DFT results

1. potassium silver gold sulfide KAg2AuS2 (space group C2/c): r2SCAN meta-GGA mean distance from the K site to its 18 nearest neighbours 3.850 Å